Computed values

At the DFT-r2SCAN level, an O atom (bonded to 2 In and 1 Zn; 3.04 Å from the defect) (the lower in shift of 2 such) at an O vacancy holding one H (charge +1; as H on metal; the missing O was bonded to 3 In and 1 Zn; nearest metals In at 1.8 Å, In at 2.5 Å, In at 2.8 Å, In at 2.9 Å and Zn at 3.0 Å) in amorphous InGaZnO4 of low density (5.53 g/cm³) (remark: not checked against measurements; a learned potential made the glass; without the cell's charged background, about 0.2 eV higher per unit of positive charge; with the core hole its sign may differ) shows an initial-state O 1s binding-energy shift (relative to its element's mean in the defect-free film) of -0.22 eV and an initial-state O 1s binding-energy shift (relative to the same atom without the defect) of 0.25 eV. According to ωB97M-V//r²SCAN+rVV10, the reaction O-H* + SiMe2Cl2 → O-SiMe2Cl* + HCl (SiMe2Cl2 = dichlorodimethylsilane) on a-SiO2 slab with 4.1 surface OH per nm² (1.45 nm² cell) (remark: r2SCAN+rVV10 missed its lab check on barriers; one patch of a glass that a learned potential made; the adsorbed and transition states count from slightly different forms of the surface; the reference surface relaxed to a lower form; the slab has a lower form) has an activation barrier (from the adsorbed state) of 1.06 eV. At the r²SCAN+rVV10 level, the etch step (*Ge)SiCl3 + Cl2(g) → *GeCl + SiCl4(g) (Cl2 breaking the last Si-Ge back bond; once the site has reacted with 2 Cl2; Ge in place of two of the site's Si neighbours) on Si(100)-(2×1) surface with every surface dimer terminated by one Cl per atom (1.18 nm² cell) (remark: includes the strain of a crowded layer) shows a length of the new Ge-Cl bond in the product of 2.20 Å. At the harmonic transition-state theory on r²SCAN+rVV10//rev-vdW-DF2 level, the reaction Ru(CH3C(O)CHC(CH2)O)(acac)* → Ru(acac)* + CH3C(O)CHC(CH2)O* on Ru(10-11) (acac: acetylacetonate) (remark: the same calculation in rev-vdW-DF2 missed its lab check on barriers; close to its periodic image, so may depend on the cell's size) shows a log10 of the backward rate constant in s⁻¹ (300 °C, per site at unit coverages) of -2.5. At the DFT-PBEsol level, a perfect crystal of bcc Mo (pulled normal to (321) at 0 K with the lateral lattice held and no shear, in its smallest cell, which allows no slip, tension positive) shows a normal stress (at 18% strain) of 40.5 GPa, a normal stress (at 21% strain) of 42.6 GPa, a normal stress (at 24% strain) of 44.0 GPa, a normal stress (at 27% strain) of 44.9 GPa, a normal stress (at 30% strain) of 45.4 GPa and a normal stress (at 33% strain) of 45.6 GPa. At the optB88-vdW//rev-vdW-DF2 level, monoclinic NbCl4 in #12 (remark: not checked against measurements) shows a harmonic free energy of formation at 200 °C (from solid Nb and Cl2 gas at 1 bar) of -1.225 eV/atom, a harmonic free energy of formation at 300 °C (from solid Nb and Cl2 gas at 1 bar) of -1.162 eV/atom and a harmonic free energy of formation at 400 °C (from solid Nb and Cl2 gas at 1 bar) of -1.099 eV/atom. At the DFT-r2SCAN level, a substitutional W impurity at the Hf site in monoclinic HfO2 in #14 (net spin 2 μB at charge -2 and 1 μB at charge -3, in a metastable form at charge -2) (remark: one charge is never the lowest (negative U); the same atoms are lower as another defect; such energies were too low in their lab check) shows a vertical photoionization energy (electron release from charge -3) of 1.39 eV. According to PBEsol ΔSCF on r²SCAN+rVV10 geometries, a C atom (bonded to 3 H and C) of intact adsorbed acetic acid on bare Co(0001) slab (coverage 1.19 per nm²) (remark: the hole is probably overscreened in this small cell) has a core-level C 1s binding energy (from the Fermi level, calibrated to one measured line) of 285.91 eV. At the transition-state theory on optB88-vdW//r²SCAN+rVV10 (no better than guessing on published processes) level, the initial uptake of MoCl5 after the inhibitor bis(dimethylamino)dimethylsilane (100 Pa; a full layer wherever it stays) on a-Si3N4 with 4.3×10¹⁴ cm⁻² NH2 and 4.3×10¹⁴ cm⁻² NH versus a-SiO2 with 4.1×10¹⁴ cm⁻² OH (precursor at 10 Pa) (remark: r2SCAN+rVV10 missed its lab check on sticking probabilities; first steps on ideal surfaces, not a film's selectivity; one patch of a glass that a learned potential made; the slab has a lower form; this approach missed its lab check on selectivity) shows a log10 of the uptake rate on Si3N4 over that on SiO2 (250 °C) of 6.6. According to harmonic transition-state theory on optB88-vdW//rev-vdW-DF2, the dissociation of adsorbed CH2CH into adsorbed C2H2 and H on the Al/Ni-terminated NiAl(110) surface (remark: the same calculation in rev-vdW-DF2 missed its lab check on barriers) has a log10 of the forward rate constant in s⁻¹ (200 °C) of 7.6, a log10 of the forward rate constant in s⁻¹ (300 °C) of 8.5, a log10 of the forward rate constant in s⁻¹ (400 °C) of 9.2 and a log10 of the backward rate constant in s⁻¹ (300 °C, per site at unit coverages) of 5.4. At the PBEsol (partly with r²SCAN force constants) + T-matrix and Boltzmann transport level, a substitutional Be impurity at the Ga site in monoclinic Ga2O3 (tetrahedral Ga site, charge -1, no free-carrier scattering, 1e20 defects/cm³) (remark: the same calculation in r2SCAN missed its lab check on dopants that give free carriers; the defect's scattering is probably a little low; the change in the bonds probably reaches beyond the atoms calculated) shows a mean phonon-defect scattering rate from the force-constant change alone (1.5 THz) of 0.38 ns⁻¹, a mean phonon-defect scattering rate from the force-constant change alone (2 THz) of 2.0 ns⁻¹, a mean phonon-defect scattering rate from the force-constant change alone (3 THz) of 12 ns⁻¹, a mean phonon-defect scattering rate from the force-constant change alone (4 THz) of 47 ns⁻¹ and a mean phonon-defect scattering rate from the force-constant change alone (6 THz) of 53 ns⁻¹. According to r²SCAN+rVV10, the reaction MoO2Br* + H2 → MoHOBr(OH)* on NH2/NH-terminated a-Si3N4 (4.3 and 4.3 groups/nm², respectively) following N–H* + MoO2Br2(g) → N–MoO2Br* + HBr(g) (1.16 nm² cell) (remark: not checked against measurements; its edge-sharing tetrahedra may be unusually reactive; one patch of a glass that a learned potential made; the precursor's own reaction is doubtful; the slab has a lower form) has a reaction energy (from the separated reactants to the adsorbed products) of 0.59 eV. According to DFT-r2SCAN, interstitial N in 4H-SiC in P63mc (net spin 1 μB at charge +2 and 0 μB at charge +1) (remark: one charge would lose its carrier to a band; such energies were too low in their lab check) has a vertical emission energy if radiative (electron capture at charge +2) of 2.30 eV and a vertical photoionization energy (hole release from charge +2) of 0.30 eV. At the r²SCAN+rVV10 level, tetragonal Hf0.5Zr0.5O2 (P42/nmc) (clamped to the polar phase's (101) plane at -3% biaxial strain, in its own lowest orientation, one quasi-random Hf16Zr16O64 cell) shows a density of 8.523 g/cm³ and an effective polar phonon frequency of 235 cm-1. According to DFT-r2SCAN, an O atom (bonded to 1 In, 1 Ga and 2 Zn; 3.09 Å from the defect) at an O vacancy (charge 0; the missing O was bonded to 1 Ga and 2 Zn; nearest metals Ga at 1.5 Å, Zn at 1.6 Å, Zn at 2.0 Å, Zn at 3.5 Å and Zn at 3.6 Å) in a-InGaZnO (In:Ga:Zn = 1:1:2) (remark: not checked against measurements; a learned potential made the glass; with the core hole its sign may differ) has an initial-state O 1s binding-energy shift (relative to its element's mean in the defect-free film) of 0.05 eV and an initial-state O 1s binding-energy shift (relative to the same atom without the defect) of -0.15 eV. According to LAK on r²SCAN geometries, a Ga atom (neighbours O at 1.86, 1.91, 1.93, 1.99 and 2.18 Å; nearest metal Ga at 3.01 Å; 4.44 Å from the defect) at an O vacancy (charge +1; the missing O was bonded to 3 Ga; nearest metals Ga at 1.7 Å, Ga at 1.9 Å, Ga at 2.1 Å, Ga at 2.8 Å and Zn at 3.1 Å) in amorphous Ga-Zn oxide (Ga:Zn = 5:1) (remark: a learned potential made the glass; this form is never the stable one in HSE06) has a net s spin on the atom (in its PAW sphere) of 0.004 electrons, a net p spin on the atom (in its PAW sphere) of 0.003 electrons and a net d spin on the atom (in its PAW sphere) of 0.001 electrons. At the one-shot HSE06 on r²SCAN+rVV10 orbitals and geometries level, an unsupported (111) nanosheet comprising 3 cationic layers of m-Hf0.5Zr0.5O2 (P21/c) (Hf and Zr in alternate planes, bare) (remark: not checked against measurements; the k-mesh can miss a band edge) shows an ionisation energy (mean of both faces) of 7.83 eV, an electron affinity (mean of both faces) of 2.31 eV and a calculated band gap (counting any surface states) of 5.51 eV. At the r²SCAN+rVV10 level, polar orthorhombic (Pca21) HfO2 with La on 6.25% of the cation sites and W on 3.12% of the cation sites (stress-free, one quasi-random Hf29La2WO64 cell, uniform polarization reversal with oxygen crossing the cation planes, through Pbcm) (remark: not checked against measurements) shows a switching barrier of 153.3 meV per formula unit, an energy of the reversed state relative to the start, with the dopants left in place of 2.8 meV per formula unit and a spontaneous polarization (half the charge switched along c) of 68.1 μC/cm². At the transition-state theory on rev-vdW-DF2//r²SCAN+rVV10 level, (cyclopentadienyl)tris(dimethylamido)hafnium adsorbed on a full inhibitor layer of ethanethiol (bound by EtSH → C2H5S* + ½ H2; 6.1 per nm²), less one molecule per cell, on bare Cu(111) (1.48 nm² cell, gas at 10 Pa) (remark: not checked against measurements; with estimated vibrations) shows a log10 of the equilibrium fractional coverage by the intact molecule, ignoring reactions (250 °C) of -10.5. At the DFT-HSE06 level, the Σ11 (113)[1-10] symmetric tilt grain boundary in diamond-cubic Ge (remark: not checked against measurements) shows a grain boundary energy of 0.378 J/m². According to harmonic transition-state theory on rev-vdW-DF2, the dissociation of Al(acac)* into Al* and acac* on Ni(111) (acac: acetylacetonate) (remark: this method missed its lab check on barriers) has a log10 of the forward rate constant in s⁻¹ (200 °C) of -5.8, a log10 of the forward rate constant in s⁻¹ (300 °C) of -2.8, a log10 of the forward rate constant in s⁻¹ (400 °C) of -0.7 and a log10 of the backward rate constant in s⁻¹ (300 °C, per site at unit coverages) of 11.1. According to harmonic transition-state theory on rev-vdW-DF2, the C2H5* fragmentation step giving CH3* + CH2* on an Rh(211) slab (remark: this method missed its lab check on barriers) has a log10 of the forward rate constant in s⁻¹ (200 °C) of 3.3, a log10 of the forward rate constant in s⁻¹ (300 °C) of 5.0, a log10 of the forward rate constant in s⁻¹ (400 °C) of 6.2 and a log10 of the backward rate constant in s⁻¹ (300 °C, per site at unit coverages) of 3.6. At the DFT-PBEsol level, Y2RhSi3 in P63/mmc (r2SCAN structure) shows a ballistic conductance per area (across the (0001) plane) of 0.255 ×10¹⁵ S/m², a ballistic conductance per area (across the (10-10) plane) of 0.232 ×10¹⁵ S/m², a ballistic conductance per area (across the (11-20) plane) of 0.230 ×10¹⁵ S/m² and a ballistic conductance per area (across the (10-11) plane) of 0.250 ×10¹⁵ S/m².